Simulation summary

Compound & Method & γ$_{int}$ [J m⁻²] \\
\hline
CoSi/InAlAs$_2$ (001) interface & r2SCAN & 1.93 \\
GdSi/Si (100) interface, with interfacial P & r2SCAN & 0.61 \\
Gd3Si5 on CdZnTe2(001) & r2SCAN & 0.02 \\
HfZn$_2$/InAs (100) interface & r2SCAN & 0.29 \\
Au$_2$Bi/GaN (0001) interface & r2SCAN & 1.08 \\
Dy/6H-SiC (000-1) interface & r2SCAN & 0.70 \\
CoSi$_2$/Si (100) interface, with interfacial Li & r2SCAN & 0.99 \\
PdH/3C-SiC (100) interface & r2SCAN & 0.38 \\
Sr/In$_2$AsP (001) interface & r2SCAN & -3.61 \\
RuO$_2$/Ge (110) interface & r2SCAN & -1.92 \\
HfIr$_3$/AlN (10-10) interface & r2SCAN & 2.28 \\
Mo$_3$Ge/H-terminated diamond (111) interface & r2SCAN & 1.31 \\